According to r²SCAN+rVV10, a (001)-oriented surface of FeBi$_2$F$_8$ (space group C2/m, no. 12) (d$_{slab}$ = 8.8 Å) has an ionization potential (IP) of 2.9 eV.
According to MS2, a (001)-oriented surface of YScN$_2$ (space group I4$_1$/amd, no. 141) (d$_{slab}$ = 13.9 Å) has an ionization potential (IP) of 3.3 eV.
At the HSEsol level, a (010)-oriented surface of MgZn$_2$S$_2$Se (space group Imm2, no. 44) (d$_{slab}$ = 11.8 Å) shows an ionization potential (IP) of 6.7 eV.
According to PBEsol, the (101) surface of ZnAl2Se4 (space group I-42m) (9.7 Å film) has an ionization potential (IP) of 6.0 eV.
At the r²SCAN+D3(BJ) level, a (100)-oriented surface of K$_2$MgGeS$_4$ (space group C2, no. 5) (d$_{slab}$ = 10.6 Å) shows an ionization potential (IP) of 6.0 eV.
According to vdW-DF, the (11-20) surface of MgO (space group P63mc) (4.9 Å film) has an ionization potential (IP) of 5.2 eV. Measurements on MgO (Fm-3m) find an ionisation energy of 6.7 eV (MIES).
According to r2SCAN, a (001)-oriented surface of ZnWO$_4$ (space group P2$_1$/c, no. 14) (d$_{slab}$ = 10.3 Å) has an ionization potential (IP) of 7.6 eV.
According to HSE06, a (11$\bar{2}$0)-oriented slab of BeZnS$_2$ (~7 Å thick ({110} of the parent cubic lattice)) has an ionization potential (IP) of 7.0 eV.
According to r2SCAN, the (010) surface of Mg3HfTi2N6 (space group C2/m) (9.2 Å film) has an ionization potential (IP) of 4.5 eV.
At the N12 level, the (010) surface of Ag2SiSe3 (space group P21/c) (6.9 Å film) shows an ionization potential (IP) of 5.2 eV.
According to HISS+SOC, a (11$\bar{2}$0)-oriented surface of MgCd$_2$S$_2$Te (space group P3m1, no. 156) (d$_{slab}$ = 10.6 Å) has an ionization potential (IP) of 5.9 eV.
At the rVV10 level, an ultrathin sheet of SbGaTe$_3$ (space group P2$_1$/m, no. 11) (1 monolayer) shows an ionization potential (IP) of 5.0 eV.